[HSE06 with spin-orbit coupling where it matters, over all directions] NaLi2In3Se3S3 (space group I212121): m_e* = 0.29 m_0
[r2SCAN+U] cubic CsFeO₂: incompressibility = 82 GPa
[HSE06] lithium metatitanate (space group No. 15): theoretical band-gap energy = 4.1 eV
[perturbation theory (r2SCAN)] AgCuMgGeTe₄ (space group No. 82), temperature: 900, bands: hse06, carriers: electrons, doping: 19: high-frequency dielectric constant used as input to AMSET = 11.1